At the HSE06+D3(BJ) level, Se-site Te in TaMoS₃Se (R3m) (on 1 of 4 sublattice sites) shows a density of states within about 0.4 eV of the Fermi level of 0.312 states/eV per atom. At the PBEsol+DMFT level, Si-site Al in CuSiO₃ (copper metasilicate) (Pmma) (Al doping level: 12.5%) (remark: not the ground state) shows a largest lasting moment of a d shell in the paramagnet of 0.833 μB and a largest instantaneous moment of a d shell of 0.932 μB. At the r²SCAN level, Sr substituting for La in LaPtAuAl5 (Imm2) (1 in 4) shows a substitution energy of 0.6 eV. At the r²SCAN level, the (100) surface of SrRhGa (P4/nmm) (8.7 Å film) (remark: doubtful) shows a density of states within about 0.2 eV of the Fermi level of 0.462 states/eV per atom.